Simulation summary

compound  system  functional  mixing energy relative to isostructural HfPt3S3Se5 and HfPt3S3Te5 sheets [meV atom⁻¹]
HfPt3S3Te3Se2  2D sheet  GGA-PBEsol  -3.864